Calculated properties

When the reaction Mo(PhEt)2 → Mo(PhEt)* + PhEt* (Mo(PhEt)2 = bis(ethylbenzene)molybdenum) at a full inhibitor layer of pyridine (bound by pyridine → C5H4N* + ½ H2; 4.6 per nm²), less one molecule per cell, on bare (110) face of molybdenum (1.54 nm² of surface per supercell) is calculated with rev-vdW-DF2//r2SCAN+rVV10 (remark: not checked against measurements; from a constrained structure, not a true saddle), the activation energy Ea referenced to the adsorbed state is 5.12 eV.

We ran optB88-vdW//r2SCAN+rVV10 on the reaction SiHCl3 → SiHCl2* + Cl* on amorphous Al2O3 surface with an OH density of 7.2 nm⁻² (1.11 nm² of surface per supercell) (remark: r2SCAN+rVV10 missed its lab check on barriers; includes a surface proton's move; one patch of a glass that a learned potential made; other bonds change too; the slab has a lower form) and found that its activation energy Ea referenced to the adsorbed state is 0.25 eV.

When the reaction Te (adatom) + Si (top layer) → Te (top layer) + Si (adatom) (an adatom's exchange into the top layer) on biaxially strained (+3.0%) clean Si(001)-(2×1) (slab model with a 2.51 nm² lateral cell) is calculated with HSE06-D3(BJ)//r2SCAN+rVV10 (remark: not checked against measurements; a bare dimer is flat rather than buckled in some state; its electronic state is in doubt; on this stretched face a flat dimer may be lower), the Ea (relative to the path's starting point) is 1.67 eV, the reverse activation energy is 1.30 eV and the overall activation energy, largest rise from any state to a later one is 1.88 eV.

We ran rev-vdW-DF2//r2SCAN+rVV10 on the reaction AsH3 → AsH2* + H* (opening one of the surface's Si-Si bonds) on Si(100)-(2×1), with one H on each dimer atom (1.18 nm² cell) (remark: r2SCAN+rVV10 missed its lab check on barriers) and found that its activation energy Ea referenced to the adsorbed state is 1.71 eV and its ΔE‡ relative to the separated reactants is 1.51 eV.

We ran optB88-vdW//r2SCAN+rVV10 on the reaction N-H* + MoF6 → N-MoF5* + HF on AlN(0001) fully covered by NH2 and NH3 in a 3:1 ratio, one per top Al site (1.00 nm² of surface per supercell) (remark: r2SCAN+rVV10 missed its lab check on barriers; a lower path may exist; a proton moves first, over the path's highest saddle; includes a surface proton's move; other bonds change too; the polar slab has an unscreened field) and found that its activation energy Ea referenced to the adsorbed state is 0.43 eV.

When the reaction N-H* + Mo(NtBu)2(NMe2)2 → N-Mo(NtBu)2(NMe2)* + HNMe2 (Mo(NtBu)2(NMe2)2 = bis(tert-butylimido)bis(dimethylamido)molybdenum) at a full inhibitor layer of acetic acid (bound by AcOH + NH2* → C2H3O2* + NH3; 4.3 per nm²) on a-Si3N4 with 4.3 NH2/nm² and 4.3 NH/nm² (1.16 nm² of surface per supercell) is calculated with ωB97M-V//r2SCAN+rVV10 (remark: not checked against measurements; an unconfirmed saddle; crowded by its periodic images; its edge-sharing tetrahedra may be unusually reactive; one patch of a glass that a learned potential made; the slab has a lower form), the activation energy Ea referenced to the adsorbed state is 2.05 eV.

When the reaction AsH3(g) → AsH2* + H* (dissociative adsorption) at two atoms of one trimer (bare As and bare As) on clean (2×2)-reconstructed GaAs(111)B surface (slab model with a 1.66 nm² lateral cell) is calculated with HSE06-D3(BJ)//r2SCAN+rVV10 (remark: r2SCAN+rVV10 missed its lab check on barriers), the Ea (relative to the adsorbed state) is 2.07 eV, the ΔETS with reactants at infinite separation as reference is 1.65 eV, the reverse activation energy is 2.09 eV and the overall activation energy, largest rise from any state to a later one is 2.07 eV.

We ran optB88-vdW//r2SCAN+rVV10 on the reaction RuCpEt(CO)2 → Ru(C5H5)(CO)2* + Et* (RuCpEt(CO)2 = dicarbonyl(cyclopentadienyl)(ethyl)ruthenium) on Cu2O(100) with 5.6 bridging OH per nm² (a model of copper's native oxide) (1.43 nm² cell) (remark: r2SCAN+rVV10 missed its lab check on barriers; the saddle covers only part of the step) and found that its activation energy Ea referenced to the adsorbed state is 1.31 eV and its ΔE‡ relative to the separated reactants is 0.45 eV.

We ran r2SCAN+rVV10 on the reaction GeH4(g) → GeH3* + H* (dissociative adsorption; GeH3 goes to the Sn atom and H to the Ge atom) at the two atoms of one dimer (bare Ge and bare Sn) on clean Ge(001)-2×1 (2.56 nm² cell) (remark: this method missed its lab check on barriers; the saddle covers only part of the step) and found that its Ea (relative to the adsorbed state) is 0.48 eV and its ΔETS with reactants at infinite separation as reference is 0.06 eV.

When the reaction O-H* + O-Hf(OMe)3* → (O)2Hf(OMe)2* + MeOH (later ligand exchange; following O-H* + Hf(OMe)4 → O-Hf(OMe)3* + MeOH; the grafted Hf is bonded to one O and two OH of the surface) on amorphous SiO2 surface with an OH density of 4.1 nm⁻² (slab model with a 1.45 nm² lateral cell) is calculated with ωB97M-V//r2SCAN+rVV10 (remark: r2SCAN+rVV10 missed its lab check on barriers; one patch of a glass that a learned potential made), the activation energy is 0.23 eV, the Ea,rev (from adsorbed products) is 0.45 eV and the max(Ej − Ei) over all states i and later states j of the reaction path, including the desorbed state is 0.73 eV.

When the reaction CH3* + H* → CH4(g) (recombinative desorption) at two neighbouring top atoms (Ge-CH3 and Ge-H) on Ge(111) surface with its remaining dangling bonds terminated by H (slab model with a 1.25 nm² lateral cell) is calculated with RPBE//r2SCAN+rVV10 (remark: r2SCAN+rVV10 missed its lab check on barriers), the activation energy is 2.38 eV and the Ea,rev (from adsorbed products) is 1.73 eV.

When the etch step *AuF2 + *F → AuF3(g) (the Au is an adatom, and takes F from the terrace) on Au(111) with a terrace F density of 3.4 per nm² (periodic surface cell, 1.16 nm² in area) is calculated with RPBE//r2SCAN+rVV10 (remark: not checked against measurements; a higher saddle may lie on the way), the activation energy is 0.71 eV, the reverse activation barrier relative to the adsorbed products is 0.33 eV and the largest cumulative energy rise from any state to a later one on the reaction and desorption pathway is 1.69 eV.

When the reaction H2 → H* + H* on bare NiSi(010), in the setting Pnma, whose b is the shortest axis (1.13 nm² cell) is calculated with RPBE//r2SCAN+rVV10 (remark: r2SCAN+rVV10 missed its lab check on barriers; the slab has a lower form), the activation energy Ea referenced to the adsorbed state is 0.47 eV and the ΔE‡ relative to the separated reactants is 0.49 eV.

When the reaction Si2Cl6 → SiCl3* + SiCl3* on clean (100) surface of TiN (1.16 nm² of surface per supercell) is calculated with optB88-vdW//r2SCAN+rVV10 (remark: r2SCAN+rVV10 missed its lab check on barriers; the adsorbed molecule has a nearly broken bond), the activation energy Ea referenced to the adsorbed state is 0.53 eV.

We ran RPBE//r2SCAN+rVV10 on the reaction Ru(acac)2(CO)2 → Ru(acac)(CO)2* + acac* (Ru(acac)2(CO)2 = bis(acetylacetonato)dicarbonylruthenium) on bare (0001) face of ruthenium (1.57 nm² of surface per supercell) (remark: r2SCAN+rVV10 missed its lab check on barriers; a higher saddle may lie on the way; crowded by its periodic images; the adsorbed molecule has a nearly broken bond) and found that its activation energy Ea referenced to the adsorbed state is 0.97 eV.

We ran r2SCAN+rVV10 on the reaction Mo(cht)(CO)3 → Mo(cht)(CO)2* + CO (Mo(cht)(CO)3 = tricarbonyl(cycloheptatriene)molybdenum) on amorphous TiO2 surface with an OH density of 4.1 nm⁻² (1.46 nm² of surface per supercell) (remark: this method missed its lab check on barriers; one patch of a glass that a learned potential made) and found that its activation energy Ea referenced to the adsorbed state is 1.60 eV and its ΔE‡ relative to the separated reactants is 0.50 eV.

When the reaction Cl* + H* → HCl(g) (recombinative desorption) at the two atoms of one dimer (Ge-Cl and Ge-H) on otherwise clean Ge0.875Sn0.125(001)-2×1 with its in-plane lattice constant fixed to that of Ge (strain −1.9%) (slab model with a 2.56 nm² lateral cell) is calculated with HSE06-D3(BJ)//r2SCAN+rVV10 (remark: r2SCAN+rVV10 missed its lab check on barriers; one random arrangement of the alloy), the activation energy is 1.61 eV, the Ea,rev (from adsorbed products) is 0.09 eV and the max(Ej − Ei) over all states i and later states j of the reaction path, including the desorbed state is 1.83 eV.

We ran rev-vdW-DF2//r2SCAN+rVV10 on the reaction EtOH → OEt* + H* (by O-H scission; EtOH = ethanol) on amorphous WO3 with an OH density of 4.1 nm⁻², as a model of native W oxide (1.46 nm² of surface per supercell) (remark: r2SCAN+rVV10 missed its lab check on barriers; one patch of a glass that a learned potential made) and found that its activation energy Ea referenced to the adsorbed state is 1.11 eV and its ΔE‡ relative to the separated reactants is 0.22 eV.

When the reaction CH3* + H* → CH4(g) (recombinative desorption) at two bonded surface atoms (Ga-CH3 and N-H) on GaN (11-20) surface, otherwise clean (slab model with a 1.14 nm² lateral cell) is calculated with ωB97M-V//r2SCAN+rVV10 (remark: r2SCAN+rVV10 missed its lab check on barriers), the activation energy is 2.28 eV and the Ea,rev (from adsorbed products) is 1.55 eV.

When the reaction Mg(C5H5)2(g) → MgC5H5* + C5H5* (dissociative adsorption; MgC5H5 goes to the In atom and C5H5 to the P atom) at two top atoms that surface each other across a trough (bare In and bare P) on clean (110) surface of InP (slab model with a 1.47 nm² lateral cell) is calculated with r2SCAN+rVV10 (remark: this method missed its lab check on barriers; a lower path may exist), the activation barrier relative to an intermediate is 1.28 eV, the ΔETS with reactants at infinite separation as reference is 0.13 eV, the reverse barrier relative to an intermediate state is 0.30 eV and the overall activation energy, largest rise from any state to a later one is 1.28 eV.

When the reaction SiH4(g) → SiH3* + H* (dissociative adsorption; SiH3 goes to the Ge atom and H to the Si atom) at neighbouring atoms of two dimers in one row (bare Si and bare Ge) on clean Si(001)-2×1 (2.36 nm² cell) is calculated with RPBE//r2SCAN+rVV10 (remark: r2SCAN+rVV10 missed its lab check on barriers; a state with two lone dangling bonds may have a lower, spin-polarized form), the Ea (relative to the adsorbed state) is 0.38 eV, the ΔETS with reactants at infinite separation as reference is 0.56 eV, the reverse activation energy is 1.57 eV and the overall activation energy, largest rise from any state to a later one is 0.56 eV.

When the etch step HF(g) → F (on 1 Mg) + H (on 1 O) (HF splitting its H-F bond, starting over Mg and O) on adsorbate-free MgO(100) (simulation box with 1.41 nm² in-plane area) is calculated with r2SCAN+rVV10 (remark: not checked against measurements; no saddle was found), the ΔE‡ relative to the initial state of the path is 0.00 eV.

When the reaction Mo(CO)6 → Mo(CO)5* + CO on amorphous Ta2O5 surface with an OH density of 4.7 nm⁻² (1.27 nm² of surface per supercell) is calculated with optB88-vdW//r2SCAN+rVV10 (remark: r2SCAN+rVV10 missed its lab check on barriers; one patch of a glass that a learned potential made; the slab has a lower form), the activation energy Ea referenced to the adsorbed state is 1.26 eV and the ΔE‡ relative to the separated reactants is 0.35 eV.

We ran rev-vdW-DF2//r2SCAN+rVV10 on the reaction SiH2Cl2(g) → SiHCl2* + H* (dissociative adsorption) at the two atoms of one dimer (bare Si and bare Si) on clean silicon (001) 2×1 surface with one tin atom just beneath the site (slab model with a 2.36 nm² lateral cell) (remark: r2SCAN+rVV10 missed its lab check on barriers) and found that its Ea (relative to the adsorbed state) is 0.20 eV, its ΔETS with reactants at infinite separation as reference is -0.14 eV, its reverse activation energy is 1.99 eV and its overall activation energy, largest rise from any state to a later one is 0.20 eV.

When the reaction Hf-O + H2O → Hf-OH + H-O of one molecule with one Hf-O bond in a-HfAl2O5 (site: one bond selected for low TS energy, length: 2.07 Å, attacked Hf neighbours: 7 O, leaving O neighbours: 2 Al + 1 Hf, angles to the bond at O: 103°, 104°) is calculated with rev-vdW-DF2 on r2SCAN+rVV10 geometries (remark: barely checked against measurements; a learned potential made the glass; other bonds change too; probably about 0.2 eV too low, to judge by coupled cluster on molecules; the search is unsure in glasses with a metal; the attacked bond doesn't fully break), the ETS − E(lowest state of the molecule beside the bond) is 0.48 eV.

When the reaction HCOOH → O2CH* + H* (by O-H scission) on bare (110) face of tungsten (1.13 nm² of surface per supercell) is calculated with r2SCAN+rVV10 (remark: this method missed its lab check on barriers), the activation energy Ea referenced to the adsorbed state is 0.68 eV and the ΔE‡ relative to the separated reactants is -1.42 eV.

We ran r2SCAN+rVV10 on the reaction Si2H6(g) → Si2H5* + H* (dissociative adsorption) at the two atoms of one dimer (bare Si and bare Si) on clean Si0.75Ge0.25(001)-(2×1) with ain-plane = a_Si (ε = −1.0%) (slab model with a 2.36 nm² lateral cell) (remark: this method missed its lab check on barriers; one random arrangement of the alloy) and found that its Ea (relative to the adsorbed state) is 0.18 eV, its ΔETS with reactants at infinite separation as reference is -0.42 eV, its reverse activation energy is 2.05 eV and its overall activation energy, largest rise from any state to a later one is 0.18 eV.

We ran r2SCAN+rVV10 on the reaction O-H* + GeH4 → O-GeH3* + H2 on amorphous HfO2 with 6.7 OH per nm² (1.19 nm² cell) (remark: this method missed its lab check on barriers; one patch of a glass that a learned potential made) and found that its activation energy Ea referenced to the adsorbed state is 1.50 eV and its ΔE‡ relative to the separated reactants is 1.09 eV.

When the reaction O-H* + MoCl5 → O-MoCl4* + HCl on 4H-SiC(0001), with one OH on each top Si atom (0.98 nm² cell) is calculated with rev-vdW-DF2//r2SCAN+rVV10 (remark: r2SCAN+rVV10 missed its lab check on barriers; a higher saddle may lie on the way; on the hexagonally stacked one of this polytype's two terraces), the activation energy Ea referenced to the adsorbed state is 0.77 eV and the ΔE‡ relative to the separated reactants is 0.38 eV.

When the reaction H* + H* → H2(g) (recombinative desorption) at two bonded surface atoms (Ga-H and As-H) on Al0.5Ga0.5As (110) surface, otherwise clean (slab model with a 1.36 nm² lateral cell) is calculated with r2SCAN+rVV10 (remark: this method missed its lab check on barriers; a higher saddle may lie on the way; one random arrangement of the alloy), the activation energy is 1.37 eV and the Ea,rev (from adsorbed products) is 1.30 eV.

We ran r2SCAN+rVV10 on the reaction RuCpEt(CO)2 → Ru(C5H5)Et(CO)* + CO* (RuCpEt(CO)2 = dicarbonyl(cyclopentadienyl)(ethyl)ruthenium) on bare C54-phase TiSi2(001) (1.57 nm² of surface per supercell) (remark: this method missed its lab check on barriers; a higher saddle may lie on the way; includes a rearrangement of the surface; other bonds change too; the adsorbed molecule has a nearly broken bond; the slab has a lower form) and found that its activation energy Ea referenced to the adsorbed state is 0.16 eV.